{"formula": "rhombohedral GeVO2(01-12)", "sg": "R-3m, #166", "case": "top layer O, then GeV", "xc": "DFT (r2SCAN)", "WF [eV]": 3.92}
{"formula": "orthorhombic YCrB4(211)", "sg": "Pbam, #55", "case": "top layer YCrB4, then YCrB4", "xc": "DFT (r2SCAN)", "WF [eV]": 4.07}